DFT results

Formula	Symmetry	Case	Method	Remark	Result
Hf₆CoPd₂	Amm2, orthorhombic	(0 1 0) slab, 13.7 Å film	r2SCAN+rVV10	-	density of states within about 0.2 eV of the Fermi level 0.901 states/eV per atom
Au₂In	I4/mcm, tetragonal	(1 0 1) slab, 6.8 Å film	r2SCAN meta-GGA	-	density of states within about 0.2 eV of the Fermi level 0.248 states/eV per atom
PtGaSi	P4/nmm, tetragonal	(1 0 0) slab, 10.3 Å film	DFT-LDA	doubtful	density of states within about 0.2 eV of the Fermi level 0.409 states/eV per atom
MnPt2Al4	R-3m	(0001) surface, 13.5 Å film	PBEsol+SOC	-	density of states within about 0.2 eV of the Fermi level 0.599 states/eV per atom; largest spin moment on one atom 2.266 μB; largest orbital moment on one atom, in size 0.050 μB